Within r2SCAN, BaWO₄-II is found to have a centre of the most intense infrared absorption band of 736 cm⁻¹, an integrated intensity of the strongest infrared absorption band of 653 km/mol, a total infrared absorption intensity of 5391 km/mol and a highest polar LO phonon frequency of 923 cm⁻¹.
ZrTiN2 (P4/mmm) (at 600 K) was studied in r2SCAN, where its percentage ratio of third-order to harmonic forces under classical thermal sampling equals 18, its percent 4-phonon contribution to τ⁻¹ of heat-carrying phonons equals 15 and its tunnelling contribution as a percentage of thermal conductivity equals 3.
Within r2SCAN+rVV10, NiAs-type MgTe is found to have a pressure shift rate of the highest-frequency vibrational mode of 6.1 cm-1/GPa, a mode Grüneisen parameter γ of the highest optical phonon of 1.02, a minimum Grüneisen coefficient of vibrational modes with wavenumbers of at least 50 cm-1 of 1.02 and a bulk modulus of 52 GPa.
PrRhSn (P6̄2m) was studied in r2SCAN, where its root-mean-square displacement of Pr along one axis at 298 K equals 0.087 angstrom, its root-mean-square displacement of Rh along one axis at 298 K equals 0.090 angstrom and its root-mean-square displacement of Sn along one axis at 298 K equals 0.082 angstrom.
Gd3Y13O24 (C2) (at 600 K) was studied in r2SCAN, where its median mean free path of heat-carrying phonons equals 61 nm, its median group speed of heat-conducting phonon modes equals 3.2 km/s and its median heat-carrier lifetime equals 14 ps.
CsNiI₃ (P6₃/mmc) was studied in r2SCAN+U+rVV10 and HSE06, where its ε_∞ equals 4.17, its lattice contribution to the permittivity ε_latt equals 3.74, its refractive index equals 2.04, its n_max − n_min equals 0.101, its normal-incidence reflectance below the band gap equals 0.117 and its electronic contribution to the polarizability equals 22.7 Å³ per formula unit.
Within r2SCAN + SOC, Ba3P4 (Fdd2) (remark: The undoped crystal's own electrons and holes change the coefficient by 10 μV/K or more up to 10¹⁸ per cm³ at 600 K and up to 10¹⁹ at 900 K, and the second set's often at heavier doping and lower temperature too. Those values, of which some even have their sign reversed, hang on the gap, and on giving electrons and holes the same relaxation time. r2SCAN usually makes a gap too narrow. HSE06 gives these bands a gap of 1.09 eV) is found to have an undoped conductivity σ along lattice vector a divided by scattering time τ at room temperature of 3.6e-06 ×10¹⁸ per Ω m s, an undoped conductivity σ along lattice vector a divided by scattering time τ at 600 K of 0.0070 ×10¹⁸ per Ω m s, an undoped conductivity σ along lattice vector a divided by scattering time τ at 900 K of 0.12 ×10¹⁸ per Ω m s, a b-axis electrical conductivity per relaxation time σ/τ of the undoped material at room temperature of 3.1e-06 ×10¹⁸ per Ω m s, a b-axis electrical conductivity per relaxation time σ/τ of the undoped material at 600 K of 0.0067 ×10¹⁸ per Ω m s and a b-axis electrical conductivity per relaxation time σ/τ of the undoped material at 900 K of 0.12 ×10¹⁸ per Ω m s.
Within r2SCAN, TaRu₃ (P6̄m2) is found to have an ω_p (E ∥ a) of 7.0 eV and a ħω_p,c of 4.3 eV.
Within r2SCAN, B-V2O5 (C2/c) is found to have a gravimetric heat capacity at constant volume (298 K) of 0.678 J/(g K).
Within PBEsol + SOC, Ba3BiO (Pm-3m) is found to have a superconducting pairing gap of 0.023 meV, a London penetration depth λ_L of 69 nm, a superconducting coherence length of 3300 nm, a phonon-enhanced Sommerfeld coefficient of 9.0 mJ/(K² mol of formula units), a N(E_F) for both spins of 0.55 per eV per atom and an unscreened plasma energy ħω_pl of 3.4 eV.
Electrons in BaTaVO₆ (P3) was studied in r2SCAN + SOC (remark: The electrons are so heavy that they may hop rather than move in bands, which the calculation assumes), where its maximum power factor divided by relaxation time at room temperature equals 8.4 ×10¹⁰ W/(m K² s), its maximum power factor divided by relaxation time at 600 K equals 7.5 ×10¹⁰ W/(m K² s) and its maximum power factor divided by relaxation time at 900 K equals 6.5 ×10¹⁰ W/(m K² s).
Within r2SCAN, La₃O₃S (R3̄) (T = 600 K) is found to have a phonon thermal conductivity of 4.1 W m⁻¹ K⁻¹, a k_L (no isotope scattering) of 4.1 W m⁻¹ K⁻¹, a lattice thermal conductivity including grain-boundary scattering (100 nm grains) of 2.8 W m⁻¹ K⁻¹, a lattice thermal diffusivity α_L of 2.1 mm²/s, a volumetric heat capacity at constant volume of 1.90 MJ/(m³ K) and a heat-capacity-weighted mean anharmonic linewidth relative to frequency (%) of 4.4.
NbNiAs (Pnma) was studied in r2SCAN + SOC (remark: The undoped crystal's own electrons and holes change the coefficient by 10 μV/K or more up to 10²¹ per cm³ at 300 K, up to 10²¹ at 600 K and up to 10²¹ at 900 K, and the second set's often at heavier doping and lower temperature too. Those values, of which some even have their sign reversed, hang on the overlap, and on giving electrons and holes the same relaxation time. r2SCAN can close a real gap. HSE06 gives these bands no gap), where its thermoelectric power of the undoped crystal parallel to the a axis at room temperature equals 10 uV/K, its thermoelectric power of the undoped crystal parallel to the a axis at 600 K equals 1 uV/K, its thermoelectric power of the undoped crystal parallel to the a axis at 900 K equals -4 uV/K, its undoped thermopower at room temperature with ∇T along b equals 3 uV/K, its undoped thermopower at 600 K with ∇T along b equals -13 uV/K and its undoped thermopower at 900 K with ∇T along b equals -20 uV/K.
Within r2SCAN and HSE06, K₂Na₂Gd₄Nb₂O₁₃ (C2/c) is found to have an ε_∞ of 3.38, a lattice contribution to the permittivity ε_latt of 9.25, a refractive index of 1.84, a n_max − n_min of 0.036, a normal-incidence reflectance below the band gap of 0.087 and an electronic contribution to the polarizability of 35.7 Å³ per formula unit.
Within r2SCAN + SOC, electrons in SrHfO₃ (Cmcm) is found to have a S (300 K, doping 1e+18 cm⁻³) of -451 uV/K, a S (300 K, doping 1e+19 cm⁻³) of -258 uV/K, a S (300 K, doping 1e+20 cm⁻³) of -101 uV/K and a S (300 K, doping 1e+21 cm⁻³) of -41 uV/K.
Within r2SCAN + SOC, holes in As₂S₃ (C2/m) (remark: The undoped crystal's own electrons and holes change the coefficient by 10 μV/K or more up to 10¹⁹ per cm³ at 900 K, and the second set's often at heavier doping and lower temperature too. Those values hang on the gap, and on giving electrons and holes the same relaxation time. r2SCAN usually makes a gap too narrow. HSE06 gives these bands a gap of 1.42 eV) is found to have a S (600 K, doping 1e+18 cm⁻³) of 694 uV/K, a S (600 K, doping 1e+19 cm⁻³) of 497 uV/K, a S (600 K, doping 1e+20 cm⁻³) of 302 uV/K and a S (600 K, doping 1e+21 cm⁻³) of 121 uV/K.
Within r2SCAN+rVV10, MoSeS (P3̄m1) is found to have an average linear thermal expansion coefficient at 100 K of 4.3 ppm/K, an average linear thermal expansion coefficient at 200 K of 6.3 ppm/K, an average linear thermal expansion coefficient at room temperature of 7.0 ppm/K, an average linear thermal expansion coefficient at 400 K of 7.3 ppm/K, an average linear thermal expansion coefficient at 500 K of 7.4 ppm/K and an average linear thermal expansion coefficient at 700 K of 7.6 ppm/K.
Within r2SCAN, Ca₂SF₂ (P3̄m1) is found to have a phonon free energy at 50 K of 42 meV atom⁻¹, a phonon free energy at 100 K of 41 meV atom⁻¹, a phonon free energy at 200 K of 29 meV atom⁻¹, a phonon free energy at 298 K of 8 meV atom⁻¹, a phonon free energy at 600 K of -100 meV atom⁻¹ and a phonon free energy at 1000 K of -300 meV atom⁻¹.
Within r2SCAN+rVV10, ZnPt3O8 (R-3m) is found to have a Zn phonon band center of 166 cm⁻¹, a Pt phonon band center of 196 cm⁻¹ and an O phonon band center of 484 cm⁻¹.
Within r2SCAN, Bi2MgSnO6 (R3) is found to have a highest polar LO phonon frequency of 656 cm⁻¹.
Within r2SCAN + SOC, Na₂AuBi (Cmcm) (remark: The undoped crystal's own electrons and holes change the coefficient by 10 μV/K or more up to 10¹⁸ per cm³ at 300 K, up to 10¹⁹ at 600 K and up to 10²⁰ at 900 K, and the second set's often at heavier doping and lower temperature too. Those values hang on the gap, and on giving electrons and holes the same relaxation time. r2SCAN usually makes a gap too narrow. HSE06 gives these bands a gap of 0.39 eV) is found to have an undoped conductivity σ along lattice vector a divided by scattering time τ at room temperature of 0.0085 ×10¹⁸ per Ω m s, an undoped conductivity σ along lattice vector a divided by scattering time τ at 600 K of 0.27 ×10¹⁸ per Ω m s, an undoped conductivity σ along lattice vector a divided by scattering time τ at 900 K of 1.0 ×10¹⁸ per Ω m s, a b-axis electrical conductivity per relaxation time σ/τ of the undoped material at room temperature of 0.0035 ×10¹⁸ per Ω m s, a b-axis electrical conductivity per relaxation time σ/τ of the undoped material at 600 K of 0.18 ×10¹⁸ per Ω m s and a b-axis electrical conductivity per relaxation time σ/τ of the undoped material at 900 K of 1.1 ×10¹⁸ per Ω m s.
TlCrF₄ (C2/c) was studied in r2SCAN+U (remark: without LO-TO splitting), where its highest Γ-point phonon frequency equals 618 cm⁻¹.
Ca₂ZnBi₂ (Cmc2₁) was studied in r2SCAN + SOC (remark: The undoped crystal's own electrons and holes change the coefficient by 10 μV/K or more up to 10¹⁹ per cm³ at 300 K, up to 10²⁰ at 600 K and up to 10²⁰ at 900 K, and the second set's often at heavier doping and lower temperature too. Those values, of which some even have their sign reversed, hang on the overlap, and on giving electrons and holes the same relaxation time. r2SCAN can close a real gap. HSE06 gives these bands no gap), where its Seebeck coefficient along c at zero doping and T = 300 K equals 24 uV/K, its Seebeck coefficient along c at zero doping and T = 600 K equals 38 uV/K and its Seebeck coefficient along c at zero doping and T = 900 K equals 47 uV/K.
In the lab, CuAlGeS4 (tetragonal) shows a density of 3.35 g/cm³ (directly measured density). Within r2SCAN, CuAlGeS₄ (I4̄) is found to have an energy above the ground-state hull of 0.0 meV atom⁻¹, an atomisation energy per atom of 4.04 eV atom⁻¹ and a density of 3.39 g/cm^3.
Within r2SCAN+U, Mg₄W₂O₉ (C2/c) (remark: without LO-TO splitting) is found to have a highest Γ-point phonon frequency of 832 cm⁻¹.
Nb₂Sn (I4/mmm) was studied in r2SCAN, where its ω_p (E ∥ a) equals 3.8 eV and its ħω_p,c equals 4.3 eV.
Within r2SCAN+rVV10, KFeSe₂ (C2/c) is found to have a root-mean-square displacement of K along one axis at 0 K of 0.069 angstrom, a root-mean-square displacement of Fe along one axis at 0 K of 0.047 angstrom and a root-mean-square displacement of Se along one axis at 0 K of 0.050 angstrom.
Within r2SCAN+rVV10, ScInTe₃ (Cmc2₁) (T = 600 K) is found to have a lattice thermal conductivity along the a axis within a single 100 nm grain of 1.4 W m⁻¹ K⁻¹, a κ_L ∥ b (within one 100 nm grain) of 0.25 W m⁻¹ K⁻¹ and a lattice thermal conductivity κ_L of an individual 100 nm crystallite along the c axis of 0.97 W m⁻¹ K⁻¹.
Within HSE06 + SOC, Ca3VN3 (Cmcm) is found to have a S_undoped(900 K) of -232 uV/K.
Holes in CuScTe2 (C2/m) was studied in r2SCAN + SOC (remark: The undoped crystal's own electrons and holes change the coefficient by 10 μV/K or more up to 10¹⁸ per cm³ at 300 K, up to 10¹⁹ at 600 K and up to 10²⁰ at 900 K, and the second set's often at heavier doping and lower temperature too. Those values hang on the gap, and on giving electrons and holes the same relaxation time. r2SCAN usually makes a gap too narrow. HSE06 gives these bands a gap of 0.48 eV), where its peak relaxation-time-normalized power factor at room temperature with S at least 100 μV K⁻¹ in absolute value equals 4.2 ×10¹⁰ W/(m K² s) and its peak relaxation-time-normalized power factor at 900 K with S at least 100 μV K⁻¹ in absolute value equals 24 ×10¹⁰ W/(m K² s).
Co₁₀Ge₃O₁₆ (R3̄m) (T = 300 K) was studied in r2SCAN+U, where its lattice thermal conductivity along the a axis within a single 100 nm grain equals 6.1 W m⁻¹ K⁻¹, its κ_L ∥ b (within one 100 nm grain) equals 6.1 W m⁻¹ K⁻¹ and its lattice thermal conductivity κ_L of an individual 100 nm crystallite along the c axis equals 5.7 W m⁻¹ K⁻¹.
ordered Ba₀.₅Sr₀.₅F (R3̄m) was studied in r2SCAN, where its root-mean-square displacement of Ba along one axis at 298 K equals 0.110 angstrom, its root-mean-square displacement of Sr along one axis at 298 K equals 0.120 angstrom and its root-mean-square displacement of F along one axis at 298 K equals 0.128 angstrom.